Computed values

compound & space group & theory & remark & ΔHf [eV/atom] \\
\hline
Ag2Pd3Zn & P4/mmm, no. 123 & N12 & - & -0.3 \\
BaSiSr & F-43m, no. 216 & HSE06 hybrid DFT & - & -0.4 \\
CSnTiZr & P-6m2, no. 187 & r2SCAN meta-GGA & - & -0.8 \\
AuSTe2 & Cm, no. 8 & r2SCAN meta-GGA & - & 0.0 \\
AgLaScY & P4mm, no. 99 & optPBE-vdW & - & -0.1 \\
AlBa4GaTe8 & Pm, no. 6 & DFT (PBEsol) & - & -1.2 \\
Ga4NP3 & P3m1, no. 156 & r2SCAN meta-GGA & - & -0.4 \\
FI5P3Rh3 & P31m, no. 157 & HSE06+D3(BJ) & - & -0.7 \\
BSi2Bi & I-42d & LAK & doubtful: it includes the strain energy of another functional's geometry & 0.4 \\
AgCu5Ta2 & P4/mmm, no. 123 & r2SCAN+rVV10+SOC & doubtful: it includes the strain energy of another functional's geometry & 0.2 \\
GeHf3O8 & C2/m, no. 12 & DFT (PBEsol) & doubtful: two programs disagree under PBEsol & -3.0 \\
O8Ti3W & Immm, no. 71 & HSE06 hybrid DFT & - & -2.8 \\